W2Re [Fmmm], (001) plane strained biaxially by +1%
functional: TPSS
density of states within about 0.2 eV of the Fermi energy: 0.758 states/eV per atom
average Fermi velocity: 6.641 10⁵ m/s